First-principles data

Calculations on rhombohedral Nb2Ru3Si2 in R3m with DFT (r2SCAN) yield an energy spacing of the two uppermost valence bands of 0.00 eV.
With r2SCAN+rVV10, we obtain for KLaS2 in R-3m an energy spacing of the two uppermost valence bands of 0.00 eV.
With DFT (r2SCAN), we obtain for rhombohedral CsBe2GaF8 in R-3m an energy spacing of the two uppermost valence bands of 0.00 eV.
With DFT (r2SCAN), we obtain for tetragonal KNaLiPS4 in I-4 an energy spacing of the two uppermost valence bands of 0.00 eV.
Calculations on rhombohedral Ba3DyRhO6 in R-3c with DFT (r2SCAN) yield an energy spacing of the two uppermost valence bands of 0.00 eV.
Calculations on C14H8Li2O4 in P21/c with r2SCAN+rVV10 yield an energy spacing of the two uppermost valence bands of 0.00 eV.
Calculations on Fr2InGaI6 in Fm-3m with r2SCAN+rVV10 yield an energy spacing of the two uppermost valence bands of 0.94 eV.
Calculations on half-Heusler TmNiBi with DFT (r2SCAN) yield an energy spacing of the two uppermost valence bands of 0.00 eV.
Calculations on orthorhombic LiTl2SrBr5 in Cmc21 with r2SCAN+rVV10 yield an energy spacing of the two uppermost valence bands of 0.20 eV.
Calculations on RbNbMoO6 in P3 with DFT (r2SCAN) yield an energy spacing of the two uppermost valence bands of 0.08 eV.
Calculations on monoclinic Ba2CdUS6 in C2/m with r2SCAN+rVV10 yield an energy spacing of the two uppermost valence bands of 0.19 eV.
Calculations on Sr3US6 in R-3c with r2SCAN+rVV10 yield an energy spacing of the two uppermost valence bands of 0.08 eV.
With r2SCAN+rVV10, we obtain for 3R-MoSeS in R3m an energy spacing of the two uppermost valence bands of 1.84 eV.
With r2SCAN+rVV10, we obtain for monoclinic C5H7N3O3 in P21/c an energy spacing of the two uppermost valence bands of 0.00 eV.
With r2SCAN+rVV10, we obtain for monoclinic C14H15NOS in Pc an energy spacing of the two uppermost valence bands of 0.01 eV.
With r2SCAN+rVV10, we obtain for trigonal Mg2SeBr2 in P-3m1 an energy spacing of the two uppermost valence bands of 0.00 eV.
With DFT (r2SCAN), we obtain for trigonal Rb2Al2As2O7 in P-3m1 an energy spacing of the two uppermost valence bands of 0.00 eV.
Calculations on monoclinic Rb2WO4 in C2/m with DFT (r2SCAN) yield an energy spacing of the two uppermost valence bands of 0.07 eV.
Calculations on monoclinic KNaYF5 in C2/c with DFT (r2SCAN) yield an energy spacing of the two uppermost valence bands of 0.00 eV.
With DFT (r2SCAN), we obtain for monoclinic Bi4V2O11 in Cm an energy spacing of the two uppermost valence bands of 0.34 eV.
Calculations on monoclinic Bi2ZnF8 in C2/m with DFT (r2SCAN) yield an energy spacing of the two uppermost valence bands of 0.17 eV.
Calculations on orthorhombic C5H5NO4S in P212121 with r2SCAN+rVV10 yield an energy spacing of the two uppermost valence bands of 0.00 eV.
With DFT (r2SCAN), we obtain for monoclinic Na2Hg2PoO6 in C2/m an energy spacing of the two uppermost valence bands of 0.00 eV.
With r2SCAN+rVV10, we obtain for triclinic C16H15NO8 in P-1 an energy spacing of the two uppermost valence bands of 0.00 eV.